DFT results

non-crystalline Al₂O₃ with OH, rearranged, then with 0.9 bromine per nm² replacing OH, recoil ejection of Br from the surface, 6.992 eV primary knock-on atom Br, 0.55 Å deeper than the outermost atom, 1 Br–Al bond to the slab, directed along the normal toward vacuum, 1.11 nm² cell, 0 K, one simulation by r²SCAN molecular dynamics (remark: the fragment may still share charge with the slab where its flight was stopped; a learned potential made the glass) => rise of the Br (at 113.8 fs) 3.53 Å, rise of the Br (at 134.8 fs) 4.02 Å